Calculated properties

1. gaseous WMe3⁻, triplet, anion of: trimethyltungsten: r2SCAN-D4//ωB97X-D3(BJ) (remark: the singlet is spin-contaminated, so the true gap is probably about twice this) singlet–triplet electronic energy gap (E<sub>S</sub> − E<sub>T</sub>) 0.48 eV
2. gaseous PtO3, name: platinum trioxide: PBE0-D3(BJ)//ωB97X-D3(BJ) (remark: the singlet is spin-contaminated, so the true gap is probably about twice this) singlet–triplet electronic energy gap (E<sub>S</sub> − E<sub>T</sub>) 0.38 eV
3. gaseous Ru(acac)3⁺, triplet, cation of: tris(acetylacetonato)ruthenium: r2SCAN-D4//ωB97X-D3(BJ) (remark: the singlet is spin-contaminated, so the true gap is probably about twice this) singlet–triplet electronic energy gap (E<sub>S</sub> − E<sub>T</sub>) 0.27 eV
4. gaseous WCp⁻, triplet, anion of: (cyclopentadienyl)tungsten: r2SCAN-D4//ωB97X-D3(BJ) (remark: the singlet is spin-contaminated, so the true gap is probably about twice this; a ground state's spin is unsure) singlet–triplet electronic energy gap (E<sub>S</sub> − E<sub>T</sub>) 0.18 eV
5. gaseous IrH2⁺, triplet, cation of: iridium dihydride: ωB97M-V//ωB97X-D3(BJ) (remark: the singlet is spin-contaminated, so the true gap is probably about twice this) singlet–triplet electronic energy gap (E<sub>S</sub> − E<sub>T</sub>) 0.26 eV
6. gaseous CH⁻, triplet, anion of: methylidyne: B2GP-PLYP-D3(BJ)//ωB97X-D3(BJ) (remark: the singlet is spin-contaminated, so the true gap is probably about twice this) singlet–triplet electronic energy gap (E<sub>S</sub> − E<sub>T</sub>) 0.36 eV
7. gaseous MoCp(OMe)2⁻, triplet, anion of: (cyclopentadienyl)dimethoxomolybdenum: PBE0-D3(BJ)//ωB97X-D3(BJ) singlet–triplet electronic energy gap (E<sub>S</sub> − E<sub>T</sub>) 0.19 eV
8. gaseous Rh(CNMe)⁺, triplet, cation of: (methyl isocyanide)rhodium: ωB97M-V//ωB97X-D3(BJ) (remark: the singlet is spin-contaminated, so the true gap is probably about twice this) singlet–triplet electronic energy gap (E<sub>S</sub> − E<sub>T</sub>) 0.22 eV
9. gaseous WF2Cl3⁻, triplet, anion of: trichlorodifluorotungsten: ωB97M-V//ωB97X-D3(BJ) (remark: the singlet is spin-contaminated, so the true gap is probably about twice this) singlet–triplet electronic energy gap (E<sub>S</sub> − E<sub>T</sub>) 0.28 eV
10. gaseous W(NH2)3⁻, triplet, anion of: triamidotungsten: ωB97M-V//ωB97X-D3(BJ) (remark: the singlet is spin-contaminated, so the true gap is probably about twice this) singlet–triplet electronic energy gap (E<sub>S</sub> − E<sub>T</sub>) 0.42 eV
11. gaseous SeMe⁺, triplet, cation of: methylselenium: PBE0-D3(BJ)//ωB97X-D3(BJ) (remark: the singlet is spin-contaminated, so the true gap is probably about twice this) singlet–triplet electronic energy gap (E<sub>S</sub> − E<sub>T</sub>) 0.40 eV
12. gaseous Mo(EtCp)H2⁺, triplet, rearranged, cation of: (ethylcyclopentadienyl)dihydridomolybdenum: ωB97M-V//ωB97X-D3(BJ) singlet–triplet electronic energy gap (E<sub>S</sub> − E<sub>T</sub>) 0.35 eV, relative electronic energy of the quintet state (triplet = 0) 0.43 eV
13. gaseous MoCl4(NEt2)⁻, triplet, anion of: tetrachloro(diethylamido)molybdenum: r2SCAN-D4//ωB97X-D3(BJ) (remark: the singlet is spin-contaminated, so the true gap is probably about twice this) singlet–triplet electronic energy gap (E<sub>S</sub> − E<sub>T</sub>) 0.40 eV
14. gaseous MoCpMe(CO), name: carbonyl(cyclopentadienyl)(methyl)molybdenum: PBE0-D3(BJ)//ωB97X-D3(BJ) (remark: a ground state's spin is unsure) singlet–triplet electronic energy gap (E<sub>S</sub> − E<sub>T</sub>) 0.16 eV, relative electronic energy of the quintet state (triplet = 0) 0.27 eV
15. gaseous TiF⁺, triplet, cation of: titanium monofluoride: PBE0-D3(BJ)//ωB97X-D3(BJ) (remark: the singlet is spin-contaminated, so the true gap is probably about twice this) singlet–triplet electronic energy gap (E<sub>S</sub> − E<sub>T</sub>) 0.39 eV
16. gaseous Ir(N2)⁺, triplet, cation of: (dinitrogen)iridium: ωB97M-V//ωB97X-D3(BJ) (remark: the singlet is spin-contaminated, so the true gap is probably about twice this) singlet–triplet electronic energy gap (E<sub>S</sub> − E<sub>T</sub>) 0.24 eV